Computed values

With r2SCAN, quasi-harmonic to first order, we obtain for Hf3BN2 in Immm an αV/3 at 300 K (r2SCAN) of 6.7 ×10⁻⁶ K⁻¹, a r²SCAN mean coefficient of linear thermal expansion (CLTE) between 300 and 1000 K of 7.75 ×10⁻⁶ K⁻¹, a r2SCAN-calculated mean Grüneisen constant at 300 K of 1.80 and a r2SCAN thermal pressure coefficient at 300 K of 4.74 MPa/K.
Calculations on MnP-type MoAs with r2SCAN, quasi-harmonic to first order yield an αV/3 at 300 K (r2SCAN) of 8.4 ×10⁻⁶ K⁻¹, a r²SCAN mean coefficient of linear thermal expansion (CLTE) between 300 and 1000 K of 9.0 ×10⁻⁶ K⁻¹, a r2SCAN-calculated mean Grüneisen constant at 300 K of 1.80 and a r2SCAN thermal pressure coefficient at 300 K of 4.31 MPa/K.
With r2SCAN, quasi-harmonic to first order, we obtain for Be₁₅Cu₈Ta₆ in Fm-3m an αV/3 at 300 K (r2SCAN) of 9.0 ×10⁻⁶ K⁻¹, a r²SCAN mean coefficient of linear thermal expansion (CLTE) between 300 and 1000 K of 10.5 ×10⁻⁶ K⁻¹, a r2SCAN-calculated mean Grüneisen constant at 300 K of 1.54 and a r2SCAN thermal pressure coefficient at 300 K of 4.67 MPa/K.
With r2SCAN, quasi-harmonic to first order, we obtain for Ga₂FeZr₆ in P-62m an αV/3 at 300 K (r2SCAN) of 10.47 ×10⁻⁶ K⁻¹, a r²SCAN mean coefficient of linear thermal expansion (CLTE) between 300 and 1000 K of 11.1 ×10⁻⁶ K⁻¹, a r2SCAN-calculated mean Grüneisen constant at 300 K of 1.57 and a r2SCAN thermal pressure coefficient at 300 K of 3.22 MPa/K.
Calculations on Co3Al2B2 in Cmmm with r2SCAN, quasi-harmonic to first order yield an αV/3 at 300 K (r2SCAN) of 9.4 ×10⁻⁶ K⁻¹, a r²SCAN mean coefficient of linear thermal expansion (CLTE) between 300 and 1000 K of 10.8 ×10⁻⁶ K⁻¹, a r2SCAN-calculated mean Grüneisen constant at 300 K of 1.64 and a r2SCAN thermal pressure coefficient at 300 K of 5.56 MPa/K.
With r2SCAN, quasi-harmonic to first order, we obtain for Al₄ZrC₄ in P-3m1 an αV/3 at 300 K (r2SCAN) of 5.8 ×10⁻⁶ K⁻¹, a r²SCAN mean coefficient of linear thermal expansion (CLTE) between 300 and 1000 K of 7.5 ×10⁻⁶ K⁻¹, a r2SCAN-calculated mean Grüneisen constant at 300 K of 1.30 and a r2SCAN thermal pressure coefficient at 300 K of 3.14 MPa/K.
With r2SCAN+rVV10, quasi-harmonic to first order, we obtain for ScInTe3 in R3m an αV/3 at 300 K (r2SCAN) of 10.4 ×10⁻⁶ K⁻¹, a r²SCAN mean coefficient of linear thermal expansion (CLTE) between 300 and 1000 K of 10.7 ×10⁻⁶ K⁻¹, a r2SCAN-calculated mean Grüneisen constant at 300 K of 0.75, a r2SCAN thermal pressure coefficient at 300 K of 0.91 MPa/K, a r2SCAN lattice thermal expansion coefficient (1/a)(da/dT) at 300 K of 9.5 ×10⁻⁶ K⁻¹ and an axial thermal expansivity along b at T = 300 K from r²SCAN of 9.5 ×10⁻⁶ K⁻¹.
Calculations on NiCoLaAs₂ in I-4m2 with r2SCAN, quasi-harmonic to first order yield an αV/3 at 300 K (r2SCAN) of 11.4 ×10⁻⁶ K⁻¹, a r²SCAN mean coefficient of linear thermal expansion (CLTE) between 300 and 1000 K of 12.0 ×10⁻⁶ K⁻¹, a r2SCAN-calculated mean Grüneisen constant at 300 K of 1.45 and a r2SCAN thermal pressure coefficient at 300 K of 3.25 MPa/K.
With r2SCAN, quasi-harmonic to first order, we obtain for Li₂Rb₂GeO₄ in P-1 an αV/3 at 300 K (r2SCAN) of 24.3 ×10⁻⁶ K⁻¹, a r2SCAN-calculated mean Grüneisen constant at 300 K of 1.49 and a r2SCAN thermal pressure coefficient at 300 K of 3.21 MPa/K.
With r2SCAN, quasi-harmonic to first order, we obtain for MgRu2P in Cmcm an αV/3 at 300 K (r2SCAN) of 8.6 ×10⁻⁶ K⁻¹, a r²SCAN mean coefficient of linear thermal expansion (CLTE) between 300 and 1000 K of 9.6 ×10⁻⁶ K⁻¹, a r2SCAN-calculated mean Grüneisen constant at 300 K of 1.50 and a r2SCAN thermal pressure coefficient at 300 K of 3.84 MPa/K.
With r2SCAN, quasi-harmonic to first order, we obtain for CoFe in Fd-3m an αV/3 at 300 K (r2SCAN) of 8.74 ×10⁻⁶ K⁻¹, a r²SCAN mean coefficient of linear thermal expansion (CLTE) between 300 and 1000 K of 9.3 ×10⁻⁶ K⁻¹, a r2SCAN-calculated mean Grüneisen constant at 300 K of 1.52 and a r2SCAN thermal pressure coefficient at 300 K of 5.09 MPa/K.
Calculations on rock-salt ZrN in Fm-3m with r2SCAN, quasi-harmonic to first order yield an αV/3 at 300 K (r2SCAN) of 6.7 ×10⁻⁶ K⁻¹, a r²SCAN mean coefficient of linear thermal expansion (CLTE) between 300 and 1000 K of 7.88 ×10⁻⁶ K⁻¹, a r2SCAN-calculated mean Grüneisen constant at 300 K of 1.87 and a r2SCAN thermal pressure coefficient at 300 K of 5.18 MPa/K. In the lab, ZrN (Fm-3m) shows a linear thermal expansion coefficient of 7.2 10⁻⁶/K (mean).
Calculations on FeB-type TiSi in Pnma with r2SCAN, quasi-harmonic to first order yield an αV/3 at 300 K (r2SCAN) of 8.0 ×10⁻⁶ K⁻¹, a r²SCAN mean coefficient of linear thermal expansion (CLTE) between 300 and 1000 K of 9.16 ×10⁻⁶ K⁻¹, a r2SCAN-calculated mean Grüneisen constant at 300 K of 1.52 and a r2SCAN thermal pressure coefficient at 300 K of 3.61 MPa/K. Experimentally, it has a linear thermal expansion coefficient of 8.8 10⁻⁶/K (293 to 643 K).
With r2SCAN, quasi-harmonic to first order, we obtain for Ti8SnSi7 in P-1 an αV/3 at 300 K (r2SCAN) of 8.6 ×10⁻⁶ K⁻¹, a r²SCAN mean coefficient of linear thermal expansion (CLTE) between 300 and 1000 K of 9.7 ×10⁻⁶ K⁻¹, a r2SCAN-calculated mean Grüneisen constant at 300 K of 1.56 and a r2SCAN thermal pressure coefficient at 300 K of 3.63 MPa/K.
Calculations on Mg2ZrO4 in C2/m with r2SCAN, quasi-harmonic to first order yield an αV/3 at 300 K (r2SCAN) of 7.6 ×10⁻⁶ K⁻¹, a r²SCAN mean coefficient of linear thermal expansion (CLTE) between 300 and 1000 K of 9.3 ×10⁻⁶ K⁻¹, a r2SCAN-calculated mean Grüneisen constant at 300 K of 1.29 and a r2SCAN thermal pressure coefficient at 300 K of 3.07 MPa/K.
With r2SCAN, quasi-harmonic to first order, we obtain for HfSc₂N₃ in I4/mmm an αV/3 at 300 K (r2SCAN) of 6.6 ×10⁻⁶ K⁻¹, a r²SCAN mean coefficient of linear thermal expansion (CLTE) between 300 and 1000 K of 8.0 ×10⁻⁶ K⁻¹, a r2SCAN-calculated mean Grüneisen constant at 300 K of 1.66 and a r2SCAN thermal pressure coefficient at 300 K of 4.62 MPa/K.
Calculations on YAl in Pm-3m with r2SCAN, quasi-harmonic to first order yield an αV/3 at 300 K (r2SCAN) of 12.66 ×10⁻⁶ K⁻¹, a r²SCAN mean coefficient of linear thermal expansion (CLTE) between 300 and 1000 K of 13.6 ×10⁻⁶ K⁻¹, a r2SCAN-calculated mean Grüneisen constant at 300 K of 1.46 and a r2SCAN thermal pressure coefficient at 300 K of 2.44 MPa/K.
Calculations on HfCa₂O₄ in Pbam with r2SCAN, quasi-harmonic to first order yield an αV/3 at 300 K (r2SCAN) of 10.0 ×10⁻⁶ K⁻¹, a r²SCAN mean coefficient of linear thermal expansion (CLTE) between 300 and 1000 K of 11.4 ×10⁻⁶ K⁻¹, a r2SCAN-calculated mean Grüneisen constant at 300 K of 1.56 and a r2SCAN thermal pressure coefficient at 300 K of 3.93 MPa/K.
Calculations on HfTiN in Cmmm with r2SCAN, quasi-harmonic to first order yield an αV/3 at 300 K (r2SCAN) of 6.2 ×10⁻⁶ K⁻¹, a r²SCAN mean coefficient of linear thermal expansion (CLTE) between 300 and 1000 K of 7.25 ×10⁻⁶ K⁻¹, a r2SCAN-calculated mean Grüneisen constant at 300 K of 1.51 and a r2SCAN thermal pressure coefficient at 300 K of 3.74 MPa/K.
Calculations on CdSc₂N in Pmmn with r2SCAN, quasi-harmonic to first order yield an αV/3 at 300 K (r2SCAN) of 11.14 ×10⁻⁶ K⁻¹, a r²SCAN mean coefficient of linear thermal expansion (CLTE) between 300 and 1000 K of 12.3 ×10⁻⁶ K⁻¹, a r2SCAN-calculated mean Grüneisen constant at 300 K of 1.48 and a r2SCAN thermal pressure coefficient at 300 K of 3.18 MPa/K.
Calculations on sphalerite (ZnS) with r2SCAN+rVV10, quasi-harmonic to first order yield an αV/3 at 300 K (r2SCAN) of 6.6 ×10⁻⁶ K⁻¹, a r²SCAN mean coefficient of linear thermal expansion (CLTE) between 300 and 1000 K of 7.4 ×10⁻⁶ K⁻¹, a r2SCAN-calculated mean Grüneisen constant at 300 K of 0.82 and a r2SCAN thermal pressure coefficient at 300 K of 1.57 MPa/K. Experiment gives it a linear thermal expansion coefficient of 6.36 10⁻⁶/K (zincblende, 300 K) and a Grüneisen parameter of -0.14 (zincblende, low-temperature limit, from thermal expansion).
Calculations on Rh₄Ni₂Hf₂B in I4/mmm with r2SCAN, quasi-harmonic to first order yield an αV/3 at 300 K (r2SCAN) of 7.9 ×10⁻⁶ K⁻¹, a r²SCAN mean coefficient of linear thermal expansion (CLTE) between 300 and 1000 K of 8.4 ×10⁻⁶ K⁻¹, a r2SCAN-calculated mean Grüneisen constant at 300 K of 1.91 and a r2SCAN thermal pressure coefficient at 300 K of 5.33 MPa/K.
With r2SCAN, quasi-harmonic to first order, we obtain for MoUC₂ in Pnma an αV/3 at 300 K (r2SCAN) of 5.5 ×10⁻⁶ K⁻¹, a r²SCAN mean coefficient of linear thermal expansion (CLTE) between 300 and 1000 K of 6.5 ×10⁻⁶ K⁻¹, a r2SCAN-calculated mean Grüneisen constant at 300 K of 1.47 and a r2SCAN thermal pressure coefficient at 300 K of 3.86 MPa/K. When it is measured, the linear thermal expansion coefficient is 8.6 10⁻⁶/K (neutron diffraction).
With r2SCAN, quasi-harmonic to first order, we obtain for ordered Hf₀.₂₅Ti₀.₇₅B₂ in P6/mmm an αV/3 at 300 K (r2SCAN) of 5.2 ×10⁻⁶ K⁻¹, a r²SCAN mean coefficient of linear thermal expansion (CLTE) between 300 and 1000 K of 7.16 ×10⁻⁶ K⁻¹, a r2SCAN-calculated mean Grüneisen constant at 300 K of 1.38 and a r2SCAN thermal pressure coefficient at 300 K of 3.88 MPa/K.
Calculations on famatinite-type Cu₃SbSe₄ with r2SCAN, quasi-harmonic to first order yield an αV/3 at 300 K (r2SCAN) of 11.0 ×10⁻⁶ K⁻¹, a r²SCAN mean coefficient of linear thermal expansion (CLTE) between 300 and 1000 K of 11.8 ×10⁻⁶ K⁻¹, a r2SCAN-calculated mean Grüneisen constant at 300 K of 1.19 and a r2SCAN thermal pressure coefficient at 300 K of 2.10 MPa/K. In experiments on it, the linear thermal expansion coefficient is 12.4 10⁻⁶/K (300 K).
Calculations on ordered Mg₀.₂Zn₀.₈Te in I-4 with r2SCAN, quasi-harmonic to first order yield an αV/3 at 300 K (r2SCAN) of 8.4 ×10⁻⁶ K⁻¹, a r²SCAN mean coefficient of linear thermal expansion (CLTE) between 300 and 1000 K of 8.8 ×10⁻⁶ K⁻¹, a r2SCAN-calculated mean Grüneisen constant at 300 K of 0.87 and a r2SCAN thermal pressure coefficient at 300 K of 1.16 MPa/K.
Calculations on AlFe₄Zr in F-43m with r2SCAN, quasi-harmonic to first order yield an αV/3 at 300 K (r2SCAN) of 17.23 ×10⁻⁶ K⁻¹, a r²SCAN mean coefficient of linear thermal expansion (CLTE) between 300 and 1000 K of 19.0 ×10⁻⁶ K⁻¹, a r2SCAN-calculated mean Grüneisen constant at 300 K of 2.16 and a r2SCAN thermal pressure coefficient at 300 K of 6.11 MPa/K.
With r2SCAN+rVV10, quasi-harmonic to first order, we obtain for In₃AgP₂Se₂ in P-4m2 an αV/3 at 300 K (r2SCAN) of 2.3 ×10⁻⁶ K⁻¹, a r²SCAN mean coefficient of linear thermal expansion (CLTE) between 300 and 1000 K of 2.8 ×10⁻⁶ K⁻¹, a r2SCAN-calculated mean Grüneisen constant at 300 K of 0.29 and a r2SCAN thermal pressure coefficient at 300 K of 0.42 MPa/K.
With r2SCAN, quasi-harmonic to first order, we obtain for Ti3AlC2 in P63/mmc an αV/3 at 300 K (r2SCAN) of 6.49 ×10⁻⁶ K⁻¹, a r²SCAN mean coefficient of linear thermal expansion (CLTE) between 300 and 1000 K of 7.8 ×10⁻⁶ K⁻¹, a r2SCAN-calculated mean Grüneisen constant at 300 K of 1.30 and a r2SCAN thermal pressure coefficient at 300 K of 3.17 MPa/K. In the lab, Ti3AlC2 (P63/mmc) shows a linear thermal expansion coefficient of 9 10⁻⁶/K (hexagonal, 293 to 1473 K).
Calculations on SmPdSb2 in P4/nmm with r2SCAN, quasi-harmonic to first order yield an αV/3 at 300 K (r2SCAN) of 14.61 ×10⁻⁶ K⁻¹, a r²SCAN mean coefficient of linear thermal expansion (CLTE) between 300 and 1000 K of 14.7 ×10⁻⁶ K⁻¹, a r2SCAN-calculated mean Grüneisen constant at 300 K of 1.87 and a r2SCAN thermal pressure coefficient at 300 K of 3.17 MPa/K.
Calculations on Zn₅Cr in Cmmm with r2SCAN, quasi-harmonic to first order yield an αV/3 at 300 K (r2SCAN) of 21.4 ×10⁻⁶ K⁻¹, a r2SCAN-calculated mean Grüneisen constant at 300 K of 2.06 and a r2SCAN thermal pressure coefficient at 300 K of 5.80 MPa/K.
With r2SCAN, quasi-harmonic to first order, we obtain for Ca3Rh7B2 in R-3m an αV/3 at 300 K (r2SCAN) of 10.0 ×10⁻⁶ K⁻¹, a r²SCAN mean coefficient of linear thermal expansion (CLTE) between 300 and 1000 K of 10.8 ×10⁻⁶ K⁻¹, a r2SCAN-calculated mean Grüneisen constant at 300 K of 1.72 and a r2SCAN thermal pressure coefficient at 300 K of 4.24 MPa/K.